Calculated properties

crystal & space group & theory & direct-transition absorption onset at α = 1 × 10⁴ cm⁻¹ [eV] & calculated blueshift of the absorption onset from the bandgap [eV] & direct-transition absorption onset at α = 10 × 10⁴ cm⁻¹ [eV] & linear absorption coefficient (direct transitions, 589 nm) [per μm] & maximum theoretical PV efficiency for a 0.5-micrometer-thick absorber (direct absorption only) [%] \\
\hline
monoclinic H8O8SnSr2 & No. 14 & r2SCAN shifted to the HSE06 gap & 5.87 & 0.09 & 6.86 & 0.00 & 0.0 \\
monoclinic H2MnO12P4 & No. 14 & r2SCAN+U shifted to the HSE06 gap & 6.78 & 0.99 & 8.70 & 0.00 & 0.0 \\
C6H6Br3N & P21/m & r2SCAN+rVV10 shifted to the HSE06 gap & 4.88 & 0.37 & 5.00 & 0.00 & 0.0 \\
PaO2Cl & Cmcm & r2SCAN+rVV10 shifted to the HSE06 gap & 4.65 & 0.29 & 4.73 & 0.00 & 0.0 \\
rhombohedral KO12P3Sn2 & No. 167 & r2SCAN shifted to the HSE06 gap & 6.54 & 1.20 & 6.98 & 0.00 & 0.0 \\
monoclinic C8H20N4P2S2 & No. 14 & r2SCAN+rVV10 shifted to the HSE06 gap & 3.89 & 0.05 & 3.90 & 0.00 & 0.1 \\
monoclinic potassium calcium plutonium bromide (KCa2PuBr8) & No. 10 & r2SCAN+rVV10 shifted to the HSE06 gap & 4.67 & 1.26 & 5.87 & 0.00 & 0.1 \\
triclinic H3S2Tl & No. 2 & r2SCAN+rVV10 shifted to the HSE06 gap & 3.06 & 0.10 & 3.77 & 0.00 & 3.8 \\
C18H30Ag6N4O18S2 & P-1 & r2SCAN+rVV10 shifted to the HSE06 gap & 3.13 & 0.11 & 4.02 & 0.00 & 2.4 \\
C12H16CuN2O8 & P-1 & r2SCAN+rVV10 shifted to the HSE06 gap & 5.34 & 1.03 & 6.37 & 0.00 & 0.0 \\
rhombohedral cesium uranium hafnium oxide (Cs2U3HfO12) & No. 166 & r2SCAN shifted to the HSE06 gap & 4.22 & 0.50 & 4.56 & 0.00 & 0.0 \\
rhombohedral Cl3Cs8F3O & No. 166 & r2SCAN+rVV10 shifted to the HSE06 gap & 3.08 & 0.08 & 3.54 & 0.00 & 3.5 \\